formula	case	functional	⟨S^2⟩ at 0.4 Å separation	⟨S^2⟩ at 0.45 Å separation	⟨S^2⟩ at 0.5 Å separation	⟨S^2⟩ at 0.6 Å separation	⟨S^2⟩ at 0.7 Å separation	⟨S^2⟩ at 0.8 Å separation
isolated system of one neutral lithium atom and one neutral hafnium atom	lowest unrestricted SCF solution located	scalar-relativistic r2SCAN	3.77	3.77	0.84	0.79	0.78	0.78